Simulation summary

According to DFT (LDA), a neutral tellurium interstitial in monoclinic barium copper chromium telluride BaCuCrTe3 (space group P2_1/m, monoclinic) (calculated in a cell of 24 atoms) has a net spin moment of the cell of 12 μB and a largest spin moment on one atom of 3.152 μB.
At the DFT (r2SCAN) level, rhombohedral Al5As2Sb3 (space group R3m, rhombohedral) shows a lattice constant a of 4.230 Å and a lattice constant c of 51.83 Å.
According to DFT-PBEsol, Zr3PtPd2Zn3 (space group P-62m) (remark: without LO-TO splitting) has a highest zone-center phonon of 210 cm⁻¹.
At the hybrid DFT (HSE06) level, rhombohedral lithium strontium niobium oxide LiSr3NbO6 (space group R-3c, rhombohedral) shows a calculated widest gap near the Fermi level of 4.883 eV and a calculated gap between filled and empty levels of 4.883 eV.
At the DFT (r2SCAN) level, rock-salt PbSe (space group Fm-3m) shows a calculated widest gap near the Fermi level of 0.665 eV and a calculated gap between filled and empty levels of 0.665 eV. In the lab, PbSe (Fm-3m) shows a band gap of 0.26 eV (rocksalt, direct).
At the EAM (force field) level, rhombohedral Ta-W-Mo-Al compound TaWMo4Al2 (space group R-3m, rhombohedral) shows a shear modulus (Hill average) of 74.37 GPa, a Young's modulus (Hill average) of 195.7 GPa, an elastic constant C11 of 278.3 GPa, an elastic constant C12 of 127.9 GPa, an elastic constant C13 of 123.9 GPa and an elastic constant C33 of 282.4 GPa.
According to HISS, a neutral Au vacancy (12-fold site) in MgAu6 (space group P4/mmm) (28-atom cell) has a density of states within about 0.4 eV of the Fermi level of 0.238 states/eV per atom.
According to DFT-PBEsol, the (110) surface of Cu2SnS2Se (space group Cmc21) (17.3 Å film) has a surface energy of 0.4 J/m².
According to hybrid DFT (HSE06), the (100) surface of AgCu7 (space group I4/mmm) (3.7 Å film) (remark: doubtful) has a density of states within about 0.2 eV of the Fermi level of 0.134 states/eV per atom.
At the SevenNet-l3i5 (machine-learned potential) level, a neutral cesium monovacancy in orthorhombic cesium gallium phosphide CsGaP (space group Immm, orthorhombic) (30-atom supercell, elemental reference states) shows a formation energy of 1.4 eV.
At the hybrid DFT (HSE06) level, Cd substituting for Ga in rock-salt GaTe (space group Fm-3m) (1 in 16) shows a density of states within about 0.4 eV of the Fermi level of 0.337 states/eV per atom.
At the PET-MAD-S 1.6 (machine-learned potential) level, a neutral La-on-Al antisite in LaScAl2 (space group Fm-3m) (64-atom cell, from the pure elements) shows a formation energy of 1.1 eV.